gas-phase reaction Al(C2H5)3 → Al(C2H5)2(CH2) + CH3 | a collision-limit estimate on PBE0-D3(BJ) with Lindemann falloff (remark: not checked against measurements) | log10 of an upper bound on the rate constant in s⁻¹ (300 °C, in 100 Pa of N2): -11.6
CH₂* → CH* + H* on Ni/Si-terminated NiSi(111) | optB88-vdW//rev-vdW-DF2 (remark: the same calculation in rev-vdW-DF2 missed its lab check) | activation barrier from the adsorbed reactant: 1.30 eV
diamond cubic silicon, substitutional Ag (AgSi), charge -2, spin 1/2, about C1 symmetry, nucleus: Si with 4 Si at 2.35 to 2.36 Å, 3.84 Å from the atom with the most spin | DD-PBE0 on HSE06 geometries (remark: the isotropic part lacks core polarization) | isotropic ²⁹Si hyperfine coupling a: -19.8 MHz | axial ²⁹Si hyperfine coupling b (A∥ = a + 2b): -2.86 MHz
MgNi2-type TaZn₂ | RPBE//rev-vdW-DF2 (remark: not checked against measurements) | harmonic enthalpy of formation at 298 K: -0.062 eV/atom